Simulation summary

CCSD(T)//ωB97X-D3(BJ) gives O⁺ fragment ion production via e⁻ + GaOF → GaF + O⁺ + 2e⁻ in the gas phase (remark: not checked against measurements) a minimum energy thermochemically required for the reaction at 0 K of 16.40 eV.
ωB97M-V//ωB97X-D3(BJ) predicts that the loss of F⁻ from IrF(CO)₂ on gas-phase electron attachment to leave neutral Ir(CO)₂ (remark: not checked against measurements) has a minimum energy thermochemically required for the reaction at 0 K of 1.20 eV.
r2SCAN-D4//ωB97X-D3(BJ) predicts that the gas-phase ion-pair formation e⁻ + GeMe2(NMe2) → GeMe(NMe2)⁺ + CH3⁻ + e⁻ (remark: not checked against measurements) has a minimum energy thermochemically required for the reaction at 0 K of 9.26 eV.
r2SCAN-D4//ωB97X-D3(BJ) gives the gas-phase dissociative ionization e⁻ + Ti(tBu)Cl3 → Ti(tBu)Cl2⁺ + Cl + 2 e⁻ (remark: not checked against measurements) a minimum energy thermochemically required for the reaction at 0 K of 11.39 eV.
ωB97M-V//ωB97X-D3(BJ) predicts that O⁺ fragment ion production via e⁻ + SeOBr → SeBr + O⁺ + 2e⁻ in the gas phase (remark: not checked against measurements) has a minimum energy thermochemically required for the reaction at 0 K of 17.53 eV.
PBE0-D3(BJ)//ωB97X-D3(BJ) predicts that the gas-phase ion-pair formation e⁻ + Zn(SiMe3) → Zn⁺ + SiMe3⁻ + e⁻ (remark: not checked against measurements) has a minimum energy thermochemically required for the reaction at 0 K of 9.22 eV.
ωB97M-V//ωB97X-D3(BJ) predicts that the gas-phase dissociative electron attachment e⁻ + BH2(SiH3) → BH2⁻ + SiH3 (remark: not checked against measurements; a ground state's spin is unsure) has a minimum energy thermochemically required for the reaction at 0 K of 3.45 eV.
ωB97M-V//ωB97X-D3(BJ) predicts that the electron-induced breakup of a free HOCH₂CH₂OH molecule into structurally rearranged HOCH₂CH₂O⁺, a neutral hydrogen atom and 2 outgoing electrons (parent molecule: ethylene glycol) has a minimum energy thermochemically required for the reaction at 0 K of 10.83 eV.
B2GP-PLYP-D3(BJ)//ωB97X-D3(BJ) predicts that the H-loss channel forming LaH(NH₂)⁻ in DEA to gaseous LaH₂(NH₂) (remark: not checked against measurements) has a minimum energy thermochemically required for the reaction at 0 K of 2.11 eV.
r2SCAN-D4//ωB97X-D3(BJ) gives the gas-phase dissociative electron attachment e⁻ + SiMe(OMe) → SiMe + OCH3⁻ (remark: not checked against measurements) a minimum energy thermochemically required for the reaction at 0 K of 3.07 eV.
r2SCAN-D4//ωB97X-D3(BJ) gives Cl⁺ fragment ion production via e⁻ + HfHCl₂ → HfHCl + Cl⁺ + 2e⁻ in the gas phase (remark: not checked against measurements) a minimum energy thermochemically required for the reaction at 0 K of 18.57 eV.
r2SCAN-D4//ωB97X-D3(BJ) gives the gas-phase dissociative ionization e⁻ + Nb(NMe2)5 → Nb(NMe2)4 + NMe2⁺ + 2 e⁻ (remark: not checked against measurements; a ground state's spin is unsure; the ion is taken intact, though it has a lower isomer) a minimum energy thermochemically required for the reaction at 0 K of 10.74 eV.
ωB97M-V//ωB97X-D3(BJ) gives the H⁺ + I + 2e⁻ channel in the electron ionization of gas-phase HI (remark: not checked against measurements) a minimum energy thermochemically required for the reaction at 0 K of 16.38 eV.
B2GP-PLYP-D3(BJ)//ωB97X-D3(BJ) predicts that the gas-phase DEA channel Fe(CO)₃(PH₃) + e⁻ → Fe(CO)₂(PH₃)⁻ + CO (remark: not checked against measurements; the double hybrid and the other functionals disagree; a ground state's spin is unsure; spin-contaminated; an electronic state is unsure) has a minimum energy thermochemically required for the reaction at 0 K of 1.51 eV.
r2SCAN-D4//ωB97X-D3(BJ) gives the gas-phase dissociative ionization e⁻ + ZrH(NHMe)3 → Zr(NHMe)3⁺ + H + 2 e⁻ (remark: not checked against measurements) a minimum energy thermochemically required for the reaction at 0 K of 8.41 eV.
B2GP-PLYP-D3(BJ)//ωB97X-D3(BJ) gives Br⁺ fragment ion production via e⁻ + SiCl₃Br → SiCl₃ + Br⁺ + 2e⁻ in the gas phase (remark: not checked against measurements) a minimum energy thermochemically required for the reaction at 0 K of 15.54 eV.
ωB97M-V//ωB97X-D3(BJ) predicts that the gas-phase dissociative electron attachment e⁻ + SiCl3(OMe) → SiCl2(OMe) + Cl⁻ (remark: not checked against measurements) has a minimum energy thermochemically required for the reaction at 0 K of 1.31 eV.
ωB97M-V//ωB97X-D3(BJ) predicts that dissociative electron ionisation of isolated Co(OAc)₂ (products: Co(OAc), rearranged OAc⁺, 2 e⁻) (remark: not checked against measurements) has a minimum energy thermochemically required for the reaction at 0 K of 12.49 eV.
CCSD(T)//ωB97X-D3(BJ) predicts that the gas-phase dissociative electron attachment e⁻ + CF2CFCF2 → CF2=C=CF2 + F⁻ (parent molecule: pentafluoroallyl radical) (remark: not checked against measurements) has a minimum energy thermochemically required for the reaction at 0 K of -0.72 eV.
PBE0-D3(BJ)//ωB97X-D3(BJ) gives the gas-phase dissociative ionization e⁻ + InBr3(py) → InBr2(py)⁺ + Br + 2 e⁻ (py: pyridine) (remark: not checked against measurements) a minimum energy thermochemically required for the reaction at 0 K of 9.76 eV.
r2SCAN-D4//ωB97X-D3(BJ) gives the gas-phase ion-pair formation e⁻ + AlH(NHMe) → AlH⁻ + NHMe⁺ (rearranged) + e⁻ (remark: not checked against measurements) a minimum energy thermochemically required for the reaction at 0 K of 8.67 eV.
PBE0-D3(BJ)//ωB97X-D3(BJ) gives Cl⁺ fragment ion production via e⁻ + AsCl₂(NCO) → AsCl(NCO) + Cl⁺ + 2e⁻ in the gas phase (remark: not checked against measurements) a minimum energy thermochemically required for the reaction at 0 K of 16.15 eV.
CCSD(T)//ωB97X-D3(BJ) gives the Br⁻ + GeF₃⁺ ion-pair channel of gas-phase GeF₃Br under electron impact (remark: not checked against measurements) a minimum energy thermochemically required for the reaction at 0 K of 10.23 eV.
PBE0-D3(BJ)//ωB97X-D3(BJ) predicts that the gas-phase dissociative ionization e⁻ + HfMeCl3 → HfCl3⁺ + CH3 + 2 e⁻ (remark: not checked against measurements) has a minimum energy thermochemically required for the reaction at 0 K of 11.06 eV.
r2SCAN-D4//ωB97X-D3(BJ) predicts that the gas-phase dissociative ionization e⁻ + ZnHEt → ZnEt + H⁺ + 2 e⁻ (remark: not checked against measurements) has a minimum energy thermochemically required for the reaction at 0 K of 16.83 eV.
r2SCAN-D4//ωB97X-D3(BJ) predicts that the gas-phase dissociative ionization e⁻ + SiEtCl → SiCl + C2H5⁺ + 2 e⁻ (remark: not checked against measurements) has a minimum energy thermochemically required for the reaction at 0 K of 10.97 eV.
CCSD(T)//ωB97X-D3(BJ) predicts that the loss of Cl⁻ from TeCl₄ on gas-phase electron attachment to leave neutral TeCl₃ (remark: not checked against measurements) has a minimum energy thermochemically required for the reaction at 0 K of -1.01 eV.
ωB97M-V//ωB97X-D3(BJ) gives the loss of H⁻ from Mo(O)H₂ on gas-phase electron attachment to leave neutral Mo(O)H (remark: not checked against measurements) a minimum energy thermochemically required for the reaction at 0 K of 2.22 eV.
CCSD(T)//ωB97X-D3(BJ) gives the gas-phase ion-pair formation e⁻ + TiCl → Ti⁺ + Cl⁻ + e⁻ (remark: not checked against measurements) a minimum energy thermochemically required for the reaction at 0 K of 7.79 eV.
CCSD(T)//ωB97X-D3(BJ) gives the gas-phase ion-pair formation e⁻ + (COF)2 → FCO⁺ + FCO⁻ (much stretched) + e⁻ (parent molecule: oxalyl fluoride) (remark: not checked against measurements) a minimum energy thermochemically required for the reaction at 0 K of 10.59 eV.
B2GP-PLYP-D3(BJ)//ωB97X-D3(BJ) gives the gas-phase electron-impact dissociative ionization e + IrClBr → IrBr⁺ + Cl + 2e (remark: not checked against measurements) a minimum energy thermochemically required for the reaction at 0 K of 12.71 eV.
r2SCAN-D4//ωB97X-D3(BJ) gives the gas-phase ion-pair formation e⁻ + BMe(NEtMe) → B(NEtMe)⁺ + CH3⁻ + e⁻ (remark: not checked against measurements) a minimum energy thermochemically required for the reaction at 0 K of 10.84 eV.